DFT results

formula  symmetry  theory  result  measured
FePO4  Cmcm  r2SCAN+U  E_f -2.19 eV per atom  FePO4 (phase not stated): formation enthalpy -299.6 kcal/mol (298 K)
(001)-oriented LaAl surface  Cmcm  r²SCAN  γ_surf 1.02 J/m2  -